Calculated properties

Calculations on beta-V2O5 [P21/m] with a fit to the RPA's screening (on r2SCAN's bands) yield an inverse range of the screening of 1.37 Å⁻¹.